- tetragonal BiOI: PBE+D3(BJ) average electron effective mass 0.27 m0
- Rb$_{2}$NaYF$_{6}$ [Fm$\bar{3}$m], keeping the Cs$_{2}$NaYF$_{6}$ lattice: r2SCAN meta-GGA average electron effective mass 0.52 m0